Computed values

Crystal  Symmetry  Functional  Result
monoclinic intermetallic Ba2MgIn2Bi4  C2/m, #12  r2SCAN+rVV10  absolute value of eQV_zz/h at the magnesium nucleus 2.47 MHz; highest pure quadrupole resonance frequency of magnesium 0.700 MHz; Vzz(In) 8.89 ×10²¹ V/m²; ηQ(In) 0.78; absolute value of eQV_zz/h at the indium nucleus 166 MHz; highest pure quadrupole resonance frequency of indium 26.2 MHz
orthorhombic barium europium manganese oxide BaEu2Mn2O7  Cmcm, #63  r2SCAN+U  absolute value of eQV_zz/h at the manganese nucleus 13.5 MHz; highest pure quadrupole resonance frequency of manganese 4.04 MHz
rhombohedral potassium lithium gallium fluoride K2LiGa3F12  R-3m, #166  r²SCAN  absolute value of eQV_zz/h at the lithium nucleus 0.047 MHz; highest pure quadrupole resonance frequency of lithium 0.024 MHz; Vzz(Ga) -8.98 ×10²¹ V/m²; ηQ(Ga) 0.06; absolute value of eQV_zz/h at the gallium nucleus 37.1 MHz; highest pure quadrupole resonance frequency of gallium 18.6 MHz
hexagonal intermetallic CaLa2Au6  P6/mmm, #191  r²SCAN  absolute value of eQV_zz/h at the lanthanum nucleus 15.4 MHz; highest pure quadrupole resonance frequency of lanthanum 3.29 MHz
tetragonal titanium nickel antimonide Ti2Ni9Sb  P4/mmm, #123  r²SCAN  absolute value of eQV_zz/h at the antimony nucleus 61.3 MHz; highest pure quadrupole resonance frequency of antimony 18.4 MHz
tetragonal intermetallic ScHf2Ru3  P4/mmm, #123  r²SCAN  absolute value of eQV_zz/h at the hafnium nucleus 78.0 MHz; highest pure quadrupole resonance frequency of hafnium 16.7 MHz
Na2BaAg2Sb2  R-3m  r2SCAN+rVV10  absolute value of eQV_zz/h at the antimony nucleus 132 MHz; highest pure quadrupole resonance frequency of antimony 39.5 MHz
orthorhombic Gd2NCl3  Pbcn, #60  r²SCAN  absolute value of eQV_zz/h at the nitrogen nucleus 0.410 MHz; highest pure quadrupole resonance frequency of nitrogen 0.344 MHz
TaPt2Zn2  Cmmm  r²SCAN  absolute value of eQV_zz/h at the zinc nucleus 10.0 MHz; highest pure quadrupole resonance frequency of zinc 2.87 MHz
triclinic intermetallic Ni2Ru2Ir5  P-1, #2  r²SCAN  absolute value of eQV_zz/h at the ruthenium nucleus 27.1 MHz; highest pure quadrupole resonance frequency of ruthenium 8.08 MHz
orthorhombic titanium nickel boride TiNiB3  Cmcm, #63  r²SCAN  absolute value of eQV_zz/h at the nickel nucleus 10.1 MHz; highest pure quadrupole resonance frequency of nickel 5.20 MHz
CaBi2Ta2O9  Cmc21  r²SCAN  absolute value of eQV_zz/h at the bismuth nucleus 450 MHz; highest pure quadrupole resonance frequency of bismuth 73.6 MHz; Vzz(Ta) -12.5 ×10²¹ V/m²; ηQ(Ta) 0.73; absolute value of eQV_zz/h at the tantalum nucleus 959 MHz; highest pure quadrupole resonance frequency of tantalum 194 MHz
Au6Zn2In  C2/m  r²SCAN  absolute value of eQV_zz/h at the indium nucleus 180 MHz; highest pure quadrupole resonance frequency of indium 29.3 MHz
MgGaTiO4  P4122  r2SCAN+U  absolute value of eQV_zz/h at the gallium nucleus 5.66 MHz; highest pure quadrupole resonance frequency of gallium 3.26 MHz; Vzz(Ti) -7.88 ×10²¹ V/m²; ηQ(Ti) 0.40; absolute value of eQV_zz/h at the titanium nucleus 47.1 MHz; highest pure quadrupole resonance frequency of titanium 9.92 MHz
orthorhombic LiZnP3O9  P2_12_12_1, #19  r²SCAN  absolute value of eQV_zz/h at the zinc nucleus 4.01 MHz; highest pure quadrupole resonance frequency of zinc 1.09 MHz
monoclinic KUSe2Cl  P2_1/m, #11  r2SCAN+rVV10  absolute value of eQV_zz/h at the chlorine nucleus 7.38 MHz; highest pure quadrupole resonance frequency of chlorine 3.71 MHz